DFT results

1. β-gallium oxide, lead at the gallium position, charge +1, on the Ga site with 6 O at 1.94 to 2.07 Å, atom: Ga with 4 O at 1.82 to 1.86 Å, 3.4 Å from the defect: r2SCAN meta-GGA QTAIM atomic charge of Ga in the ground state 1.92 e, shift in the QTAIM atomic charge of Ga from its value in the defect-free crystal 0.01 e
2. wurtzite gallium nitride, defect pair of tin at the gallium position and a hydrogen interstitial, net charge 0 e: r2SCAN meta-GGA q_Bader(Ga) averaged over 2 atoms 3.4 Å from the defect center 1.62 e, atoms-in-molecules (AIM) charge of one gallium atom 3.5 Å from the defect's center 1.61 e, atoms-in-molecules (AIM) charge of one nitrogen atom 3.7 Å from the defect's center -1.62 e, q_Bader(Ga) averaged over 3 atoms 4.1 Å from the defect center 1.61 e
3. am-InGaZnO4 with a surface OH concentration of 6.9 per nm², surface Ga atom (bonded to 3 O, and to F of the adsorbate; 1.2 Å below the adsorbate-free surface's top heavy atom) beside reacted HF (split into F (on Ga) and H (on O)), adsorption density 0.86 nm⁻²: r2SCAN on r2SCAN+rVV10 geometries (remark: one small patch, and a learned potential made the glass; the surface is metastable, as it has a lower form; other products may be lower) Q_Bader of Ga (ground state) 1.94 e, q_Bader(Ga) with the core hole (hole charge included) 2.35 e